First-principles data

Si4GeC3 [P-43m] was studied in optB88-vdW, where its volume equals 13 Å³/atom.
RuWO5 [I4mm] was studied in DFT (LDA) (remark: doubtful), where its volume equals 17 Å³/atom.